Compound, Symmetry, System, Theory, Remark, Result
gaseous Sc(OH)(OiPr)2, -, name: hydroxodiisopropoxoscandium, binary-encounter-Bethe (BEB) theory on G0W0 levels//ωB97X-D3(BJ), not checked against measurements, maximum total ionisation cross section by electron impact 27.4 Å²; electron energy E_max at peak ionization cross section 78 eV
Pd2Al3, P-3m1, "free-standing 0.49 nm diameter [2-1-10] nanowire, 5 atoms per repeat, as Al3Pd2, 300 K, current along the wire", PBEsol + non-self-consistent spin-orbit coupling on rescaled r2SCAN geometries, not checked against measurements; partly reconstructed from the ideal cut, "ballistic conductance 3.00 G₀; Sharvin conductance per unit area 1.24 ×10¹⁵ S/m²; (G_bal/A)/(G_bal/A)_bulk 2.23; conductivity ratio σ/σ_bulk assuming equal, constant relaxation times 2.45"
a-InGaZnO (In:Ga:Zn = 2:1:1), -, "Zn atom (neighbours O at 1.89, 1.91 and 2.06 Å; H at 1.66 Å; nearest metal In at 2.88 Å; 1.66 Å from the defect) at an O vacancy with one H 3.4 Å away (charge -1; as H on metal; the missing O was bonded to 3 In and 1 Zn; the metals nearest to the vacant site are Ga at 1.6 Å, In at 1.7 Å, In at 2.4 Å, Zn at 3.0 Å and In at 3.6 Å)", HSE06 ΔSCF on r2SCAN geometries, "not checked against measurements; a learned potential made the glass; metals trap two of the electrons, and in HSE06 such forms are almost never as stable as charge +1; without the cell's charged background, about 0.2 eV higher per unit of positive charge", zinc 2p core-level binding energy minus its mean value in the film without defects 0.10 eV
decomposition of adsorbed Mo(C6H6)2 to adsorbed Mo(C6H6) and adsorbed C6H6 on Mo(321) with 10.8 preadsorbed H atoms per nm², -, 1.67 nm² cell, optB88-vdW//rev-vdW-DF2, "the same calculation in rev-vdW-DF2 missed its lab check on clean surfaces' barriers; no saddle, and the path may rise further", peak energy of the proposed reaction pathway with respect to the gaseous reactant -2.52 eV
NZr, Fm-3m, "Be impurity, rich limits set by the pure elements or spontaneous vacancies, ignoring other compounds", optB86b-vdW on r2SCAN geometries, the same calculation in r2SCAN missed its lab check, "activation energy for Zr-vacancy-mediated diffusion at equilibrium under Zr-rich conditions, referenced to the most stable site 7.03 eV; equilibrium E_a for N-vacancy-assisted diffusion from the ground-state site, Zr-rich 3.05 eV; equilibrium E_a for Zr-vacancy-assisted diffusion from the ground-state site, N-rich 2.96 eV; activation energy for N-vacancy-mediated diffusion at equilibrium under N-rich conditions, referenced to the most stable site 10.25 eV"
a single Zr adatom on Ta(100), -, -, GGA-PBEsol, the same calculation in r2SCAN+rVV10 missed its lab check on metal adatoms; functionals disagree on its spin, "adatom adsorption energy, E_ads = E(slab+atom) − E(slab) − E(atom) -6.323 eV"
NH3-assisted reaction of H2O with Si(SiH3)F2-H (Si cluster model) that breaks the Si–H bond in aqueous solution, -, "3 further explicit waters, etchant at 1 mol/L, associative path", DLPNO-CCSD(T)/CBS//B3LYP-D4 plus ωB97M-V/SMD solvation, this method missed its lab check, Δ‡G at 25 °C (greatest increase from the reactants or any preceding local minimum) 61.3 kJ mol⁻¹; common logarithm of the transition-state theory (TST) rate per bond per second in 1 molar etchant at 25 °C 2.1
amorphous Al2O3 on amorphous In3GaZn2O8, -, In atom (bonded to 1 H at 2.05 Å and 5 O at 2.09 to 2.30 Å; bonded to the added H; 1.1 Å into the amorphous In3GaZn2O8 from the interface) at an O vacancy with added H (charge +1; 0.8 Å into the amorphous In3GaZn2O8 from the interface) in a stack, r2SCAN ΔSCF on HSE06 geometries, atoms' shifts narrowly missed their lab check; one small model of the interface, In 3d binding energy shift relative to the average inside the defect-free amorphous In3GaZn2O8 0.76 eV
third TS in the oxidation of the Si-Sn linkage of SiF3-SnH3 (cluster model of SiGeSn) by H2O2 in water, -, "3 further explicit waters, etchant at 1 mol/L, multistep oxidation; at this point: Sn-O forms, Si-Sn breaks, O-O breaks and H transfer", ωB97M-V/SMD//B3LYP-D4, -, bond order (Wiberg) of the Si–Sn linkage to the departing fragment 0.68; partial charge on the central Si from IAO population analysis 1.68 e; IAO-derived partial atomic charge on the Sn being displaced 0.34 e
interstitial O near the interface of HfO2/SiO2 on Si(110), -, "0.0 Å into the amorphous SiO2 from interface 1, the upper (110) face of Si against SiO2, bonded to 2 Si at charge +2, bonded to 2 Si at charge 0", HISS, one site in one model; one charge is only metastable; its rebonding leaves an atom further out short of a bond; a charge may be bound only by the small cell; the same calculation in HSE06 missed its lab check, energy of the +2/0 charge transition level above the valence-band maximum of silicon -0.54 eV
α-cristobalite SiO2(101) with 4.9 single silanols per nm², -, "loss peak (mostly the O-H stretch of hydrogen-bonded OH bonded to Si; the higher in wavenumber of 2 such) in the infrared difference spectrum (after less before, reacting groups only, field normal to the surface, 20 cm-1 line width) of the step B-O-H* + HfCl4 → B-O-HfCl3* + HCl (earlier: BCl3 binds at O-H and loses Cl as HCl, then H2O replaces the grafted group's Cl with OH, releasing HCl (twice)), 1.6 nm² cell", r2SCAN+rVV10, not checked against measurements; the product may have lower forms, "IR band strength lost per cell, taken as that of one line with the same peak amplitude 32 km/mol"
zinc-blende ZnSe, F-43m, "Li on Zn's site next to Li on Zn's site, charge 0, atom: Li with 4 Se at 2.37 to 2.52 Å, part of the defect", r²SCAN, -, ground-state q_Bader(Li) 0.84 e
the first intermediate in the aqueous cleavage of the Si-Si bond of Si(SiH3)(OH)2-SiH3 (a cluster model of silicon) by OH⁻, -, "1 further explicit water, etchant at 1 mol/L, associative path; at this point: adduct", B3LYP-D4/C-PCM, -, Si–Si distance to the leaving group 2.382 Å
polar Pca2₁ ZrO2 with cation-site Y and anion-site H fractions of 6.25% and 3.12% respectively, -, "stress-free, one quasi-random Zr30Y2O62H2 cell, uniform polarization reversal with oxygen crossing the cation planes, through Pbcm", DFT-LDA, the same calculation in r2SCAN+rVV10 missed its lab check; real films switch at far lower fields, "forward intrinsic coercive field (maximum-slope estimate from the switching path) 13.9 MV/cm; intrinsic coercive field from max. dE/dP along the path, backward switching 13.9 MV/cm"
a-InGaZnO (In:Ga:Zn = 3:2:1), -, "O vacancy with one H 3.3 Å away (charge 0; as H on metal; the missing O was bonded to 1 Ga and 3 Zn; the metals nearest to the vacant site are Ga at 1.7 Å, In at 1.9 Å, Zn at 2.2 Å, Ga at 3.3 Å and In at 3.8 Å)", HSE06 on r2SCAN geometries, not checked against measurements; a learned potential made the glass; this form is never the stable one in HSE06, "In, Ga and H hyperfine-induced ESR width (SD of the full spectrum about its centre) 175.1 mT; residual In, Ga and H hyperfine-induced ESR width without the dominant nucleus (SD of the full spectrum about its centre) 33.4 mT; participation ratio (PR) of the spin density as a fraction of a roughly 170-atom cell 0.047"
interfacial In in a coherent heterostructure of Cu(111) and two h-BN layers, -, "one solute atom per 0.66 nm², matched at 1:1 surface cells, rotated by 0°, BN strained by 0.7% and 0.7%", rev-vdW-DF2, "the same calculation in r2SCAN missed its lab check; an idealized interface, with no sites tried inside the BN; includes a transfer of charge that parted faces wouldn't have", "Rice-Wang embrittlement energy per solute atom, signed negative for embrittlers and positive for cohesion enhancers, solute ending up on the BN fracture surface 2.39 eV"